| Formula | System | Functional | Remark | ⁷¹Ga C_Q [MHz] |
|---|---|---|---|---|
| amorphous InGaZnO4 of low density (5.53 g/cm³) | Ga atom (bonded to 4 O; 3.33 Å from the defect) at interstitial H (charge -1; as H on metal; nearest metals Ga at 1.5 Å, Ga at 2.5 Å, Zn at 2.8 Å, Ga at 3.3 Å and Ga at 3.4 Å) | LAK on r2SCAN geometries | such values missed their lab check; a learned potential made the glass; usually not the lowest form at this charge; includes a lasting rearrangement of the glass | 14.7 |